Simulation summary

Compound & Space group & System & Functional & Remark & Result \\
\hline
Mo(110) surface with a 1/2 ML (2×1) oxygen overlayer in threefold sites & - & C atom (in C2H6N; bonded to 3 H and N; one of 2 alike) of reacted Hf(NMe2)4 (split into C6H18HfN3 (on Mo and O) and C2H6N (on Mo)), areal coverage of 0.89 per square nanometer & RPBE ΔSCF on r2SCAN+rVV10 geometries & not checked against measurements; other products may be lower & C 1s core-electron binding energy shift (ΔCEBE) from C attached to 3 H and one N in an isolated Hf(NMe2)4 molecule after adding the work function of the surface without adsorbate -0.79 eV \\
the Σ79 (10 7 3)[-111] symmetric tilt grain boundary in fcc Cu & - & - & r²SCAN & not checked against measurements & ideal work of separation 2.76 J m⁻² \\
c-Si & - & iron-hydrogen pair (Fe$_\text{i}$–H$_\text{i}$), Cs geometry, charge q = +2 & PBEsol at r2SCAN's lattice & further local modes may be missing & average distance between the defect H and its 2 neighbouring Si atoms in a supercell of 64 lattice sites sampled at a single k-point 1.612 angstrom \\
InGaZnO$_{4}$ (amorphous, quench rate = 3 K/ps) & - & O atom (bonded to 3 In and 1 Ga at 1.88 to 2.31 Å), defect-free, melt-quenched sample 2 & LAK on r2SCAN geometries & such values missed their lab check; a learned potential made the glass & oxygen-17 quadrupolar coupling C_Q -2.78 MHz \\
short-circuited Pd(111)/wurtzite AlN(0001)/Pd(111) capacitor & - & film thickness 8 cation planes, face-centered cubic palladium strained in-plane to match the film, atomically sharp interfaces, single-domain state & self-consistent HSE06 on r2SCAN+rVV10 geometries & not checked against measurements; a hybrid is unreliable in the metal & out-of-plane internal field E$_{int}$ in the film (positive if parallel to the polarization) -2.5 MV/cm \\
wurtzite GaN & #186 & antimony dopant on a nitrogen site (SbN), total magnetic moment 2 μB for q = +2 and 1 μB for q = +1 & HISS & the spin is unsure; such values missed their lab check & PL FWHM (0 K, electron capture, initial charge +2) 0.39 eV \\
gas-phase DI channel e⁻ + MoF$_{4}$Cl$_{2}$ → 2e⁻ + MoF$_{4}$Cl⁺ + Cl & - & - & ωB97M-V//ωB97X-D3(BJ) & not checked against measurements & thermochemical threshold E$_{th}$(0 K) 11.48 eV \\
gaseous SnCl2(thf)⁺ & - & doublet, cation of: dichloro(tetrahydrofuran)tin & ωB97X-D3(BJ) & - & distance between the central Sn atom and a coordinating Cl atom 2.283 angstrom; r(Sn-O) 2.111 angstrom; chlorine–tin–chlorine angle 115 deg; Cl-Sn-O bond angle (min.) 98 deg; largest angle subtended at Sn by Cl and O 99 deg \\
a free-standing (110) film of 4 cation layers cut from rutile (P42/mnm) SnO2 & - & in-plane lattice relaxed, with areas as cut, bare & r2SCAN+rVV10 & not checked against measurements; the k-mesh can miss a band edge & bulk-referenced electron affinity (average of the two surfaces) 6.61 eV \\
ordered Hf$_{0.5}$Zr$_{0.5}$O$_{2}$ & #7 & aluminum-fluorine pair (AlHf–FO), polar orthorhombic phase, Hf and Zr in alternate (001) planes, charge 0, on the O site with 2 Hf at 2.04 to 2.13 Å and 1 Zr at 2.17 Å, atom: Hf with 6 O at 2.01 to 2.25 Å and 1 F at 2.39 Å, 2.4 Å from the defect & HSE06 ΔSCF on r2SCAN geometries & such values missed their lab check, which had only other elements; the frozen core may make Hf's shifts 10 to 20% too large & Hf 4f core-level shift relative to the perfect crystal 0.24 eV \\
beta-Si3N4 & P63/m & In on Si's site, charge -1, no free-carrier scattering, 1e20 defects/cm³, averaged over directions & HSE06 (partly with r2SCAN force constants) + T-matrix and Boltzmann transport & the same calculation in r2SCAN missed its lab check on dopants that give free carriers; the defect's scattering is probably a little low; may not be converged in the phonon mesh; this method makes the pure crystal's conductivity far too high & κ$_{lat}$ at 300 K with boundary scattering (L = 20 nm) 16.5 W m-1 K-1; κ$_{lat}$ at 300 K with boundary scattering (L = 100 nm) 28.2 W m-1 K-1; κ$_{lat}$ at 300 K with boundary scattering (L = 1000 nm) 41.0 W m-1 K-1 \\
bare (0001) face of ruthenium & - & (diisopropylamino)silane adsorbed on a full inhibitor layer of aniline (bound by aniline → C6H6N* + ½ H2; 1.9 per nm²), surface cell area 1.57 nm² & transition-state theory on optB88-vdW//r2SCAN+rVV10 & not checked against measurements; with estimated vibrations & Arrhenius parameter E$_{a}$ of molecular desorption at 250 °C 2.69 eV; decadic logarithm of the molecular desorption rate constant in s⁻¹ at 150 °C -14.1; decadic logarithm of the molecular desorption rate constant in s⁻¹ at 250 °C -7.9; decadic logarithm of the molecular desorption rate constant in s⁻¹ at 350 °C -3.8 \\
fcc Ir & Fm-3m & Ru on Ir's site & r²SCAN & the same calculation in PBEsol missed its lab check & relaxation volume -0.7 Å³; strain derivative of the formation energy under tensile biaxial strain in the (111) plane 26 meV/%; ∂E$_{form}$/∂ε for [100] uniaxial loading with free lateral relaxation, tensile strain positive 8 meV/% \\
α-quartz SiO$_{2}$ & #154 & germanium-nitrogen pair (GeSi–NO), charge 0, C1 symmetry, atom: the defect's N, with 1 Si and 1 Ge as neighbours & r²SCAN & - & single-atom spring constant k$_{max}$ along the stiffest direction with all other atoms clamped 42.1 eV/Å²; intermediate principal value of the onsite force-constant tensor Φ$_{ii}$ (all other atoms clamped) 10.7 eV/Å²; lowest eigenvalue of the single-atom Hessian (all other atoms frozen) 3.89 eV/Å² \\
o-HfO$_{2}$ & #29 & strontium dopant on a hafnium site (SrHf), ground-state structure at each charge state q & DD-r2SCAN & not checked against measurements & defect relaxation volume for q = 0 14.3 Å³; rate of change of formation energy with (001) in-plane biaxial tensile strain at charge 0 -210 meV/%; dE_f/dε (uniaxial stress ∥ [100], tensile ε > 0, q = 0) -85 meV/% \\
individual Ru atom on an uncovered InP(110) substrate & - & - & r2SCAN+rVV10 & the adatom is metastable, as it's lower once it enters or rearranges the surface; it lies within the top layers, so is no ordinary adatom & distance to the closest P atom at the energetically most favorable site 2.29 angstrom; height above the topmost atom of the clean surface at the most stable adsorption site -0.72 angstrom; Bader charge at the lowest-energy site -0.09 e; magnitude of the adatom's Hirshfeld magnetic moment (spin only) at the lowest-energy site 1.35 Bohr magnetons \\